DFT results

Within r2SCAN, a Ga atom (bonded to 4 O; 2.65 Å from the defect) at interstitial H (charge -1; as H on metal; nearest metals Ga at 1.5 Å, Zn at 2.2 Å, Ga at 2.7 Å, Ga at 3.2 Å and Zn at 3.7 Å) in amorphous GaZnO_x (Ga/Zn = 2/1) (remark: such values missed their lab check; a learned potential made the glass; usually not the lowest form at this charge) is found to have a ⁷¹Ga quadrupole coupling constant (C_Q) of 14.7 MHz and a η_Q of 0.58.
Within LAK on r2SCAN geometries, a Ga atom (bonded to 5 O; 3.81 Å from the defect) at interstitial H (charge -1; as a hydroxyl; nearest metals Ga at 2.3 Å, Zn at 2.6 Å, Ga at 2.6 Å, In at 2.8 Å and Zn at 2.9 Å) in amorphous 1:4:1 indium-gallium-zinc oxide (remark: such values missed their lab check; a learned potential made the glass; metals trap two of the electrons, and in HSE06 such forms are almost never as stable as charge +1; includes a lasting rearrangement of the glass) is found to have a ⁷¹Ga quadrupole coupling constant (C_Q) of -10.3 MHz.
A Ga atom (bonded to 4 O; 3.60 Å from the defect) at interstitial H (charge -1; as H on metal; nearest metals Zn at 1.6 Å, Ga at 1.8 Å, Zn at 2.9 Å, Ga at 3.0 Å and Ga at 3.3 Å) in amorphous 1:1:2 indium-gallium-zinc oxide was studied in r2SCAN (remark: such values missed their lab check; a learned potential made the glass; usually not the lowest form at this charge; includes a lasting rearrangement of the glass), where its ⁷¹Ga quadrupole coupling constant (C_Q) equals -11.5 MHz and its η_Q equals 0.60.
Within r2SCAN, a Ga atom (neighbours O at 1.84, 1.84 and 1.95 Å; H at 1.60 Å; nearest metal Zn at 2.83 Å; 1.6 Å from the defect) at an O vacancy holding one H (charge +1; as H on metal; the missing O was bonded to 1 In, 1 Ga and 2 Zn; nearest metals Ga at 1.9 Å, Zn at 2.3 Å, In at 2.5 Å, Zn at 2.6 Å and Ga at 3.2 Å) in amorphous 3:2:1 indium-gallium-zinc oxide (remark: such values missed their lab check; a learned potential made the glass; includes a lasting rearrangement of the glass) is found to have a ⁷¹Ga quadrupole coupling constant (C_Q) of -20.9 MHz and a η_Q of 0.82.